1. monoclinic Hf2Mn2Si4VZr [Cm, monoclinic], +2.4% axial strain in the [010] direction: r2SCAN (remark: doubtful: the average over energy may be far from the value at the Fermi level itself, and can even change the other way) electronic density of states near the Fermi level (within about 0.2 eV) 0.626 states/eV per atom
2. 2H-NbSe2, +1.5% axial strain in the [1-100] direction: MS-B86bl electronic density of states near the Fermi level (within about 0.2 eV) 0.921 states/eV per atom
3. rutile-type F2Pd [P42/mnm, tetragonal], Pnnm starting model: LDA electronic density of states near the Fermi level (within about 0.2 eV) 0.774 states/eV per atom, total energy with respect to the rutile-type structure 0.00 meV per atom
4. tetragonal Co2MoTi [I4/mmm, tetragonal], under 2.5 GPa pressure: PBEsol electronic density of states near the Fermi level (within about 0.2 eV) 1.098 states/eV per atom, ⟨vF⟩ 3.415 10⁵ m/s
5. B2 AlRh, (110) in-plane biaxial strain of -1%: AM05 electronic density of states near the Fermi level (within about 0.2 eV) 0.294 states/eV per atom, ⟨vF⟩ 5.398 10⁵ m/s
6. Zr2FeRh [Fm-3m]: r2SCAN electronic density of states near the Fermi level (within about 0.2 eV) 0.483 states/eV per atom, ⟨vF⟩ 4.813 10⁵ m/s, spin polarisation near the Fermi level 51.51 %, maximum site-projected spin moment 1.906 μB, energy difference ΔE with respect to the Cmmm phase 15.93 meV per atom
7. cubic MgMnNb6 [Pm-3, cubic], -2.4% axial strain in the [111] direction: r2SCAN (remark: doubtful: the average over energy may be far from the value at the Fermi level itself, and can even change the other way) electronic density of states near the Fermi level (within about 0.2 eV) 0.701 states/eV per atom
8. tetragonal Ag3Cr [I4/mmm, tetragonal]: mBEEF electronic density of states near the Fermi level (within about 0.2 eV) 0.333 states/eV per atom, spin polarisation near the Fermi level 7.36 %, maximum site-projected spin moment 4.072 μB
9. orthorhombic AlCa2Ir2 [Immm, orthorhombic], +1.5% axial strain in the [001] direction: PBEsol electronic density of states near the Fermi level (within about 0.2 eV) 0.471 states/eV per atom, strain energy per atom 1.451 meV per atom, σ (uniaxial, tension positive) 1.543 GPa
10. tetragonal RuTa [P4/mmm, tetragonal]: WC electronic density of states near the Fermi level (within about 0.2 eV) 1.011 states/eV per atom, ⟨vF⟩ 4.799 10⁵ m/s
11. monoclinic C2Eu [C2/c, monoclinic]: rMS-RPBEl electronic density of states near the Fermi level (within about 0.2 eV) 1.787 states/eV per atom, spin polarisation near the Fermi level 93.83 %, maximum site-projected spin moment 6.450 μB
12. hexagonal Ge2Ir3SiTa3 [P-62m, hexagonal]: LAK (remark: doubtful: the average over energy may be far from the value at the Fermi level itself, and can even change the other way) electronic density of states near the Fermi level (within about 0.2 eV) 0.738 states/eV per atom
13. tetragonal Ga5NiTaTi [P4/mmm, tetragonal]: r2SCAN electronic density of states near the Fermi level (within about 0.2 eV) 0.516 states/eV per atom, spin polarisation near the Fermi level 3.84 %, GH 75.80 GPa, polycrystalline Young's modulus (Hill) 191.5 GPa, C11 217.6 GPa, C12 125.9 GPa
14. rhombohedral Cl2F6Fe [R-3, rhombohedral], under 1.5 GPa pressure: SCAN+rVV10 electronic density of states near the Fermi level (within about 0.2 eV) 0.585 states/eV per atom, spin polarisation near the Fermi level 99.99 %, maximum site-projected spin moment 2.354 μB
15. rhombohedral Ta6W [R-3, rhombohedral]: vdW-DF2 electronic density of states near the Fermi level (within about 0.2 eV) 1.142 states/eV per atom
16. cubic O3SrTl [Pm-3m, cubic]: optB88-vdW electronic density of states near the Fermi level (within about 0.2 eV) 0.568 states/eV per atom
17. MgZr4N5 [Immm], +3% biaxial strain in the (001) plane, other dimensions held: vdW-DF-C09 electronic density of states near the Fermi level (within about 0.2 eV) 0.266 states/eV per atom
18. tetragonal PdTl6 [P4/mmm, tetragonal]: WC electronic density of states near the Fermi level (within about 0.2 eV) 0.554 states/eV per atom
19. tetragonal BiIn [P4/nmm, tetragonal], (100) in-plane biaxial strain of -2.4%: PBEsol (remark: doubtful) electronic density of states near the Fermi level (within about 0.2 eV) 0.326 states/eV per atom, ⟨vF⟩ 6.473 10⁵ m/s, strain energy per atom 5.555 meV per atom
20. trigonal CHfMoN [P3m1, trigonal]: PBEsol electronic density of states near the Fermi level (within about 0.2 eV) 0.374 states/eV per atom
21. hexagonal FePtSi [P63/mmc, hexagonal]: LDA electronic density of states near the Fermi level (within about 0.2 eV) 1.080 states/eV per atom, spin polarisation near the Fermi level -54.77 %, maximum site-projected spin moment 2.086 μB
22. hexagonal PbPd2 [P63/mmc, hexagonal]: PBEsol electronic density of states near the Fermi level (within about 0.2 eV) 0.485 states/eV per atom
23. tetragonal As4La5Sb [I4/mmm, tetragonal], (001) in-plane biaxial strain of +1.5%: r2SCAN electronic density of states near the Fermi level (within about 0.2 eV) 0.047 states/eV per atom, strain energy per atom 6.579 meV per atom, mean in-plane stress σ∥ (positive = tensile) 2.235 GPa
24. orthorhombic Ag3La4Rh [Pmm2, orthorhombic], (100) in-plane biaxial strain of -0.75%: r2SCAN electronic density of states near the Fermi level (within about 0.2 eV) 0.825 states/eV per atom, strain energy per atom 0.701 meV per atom, mean in-plane stress σ∥ (positive = tensile) -0.538 GPa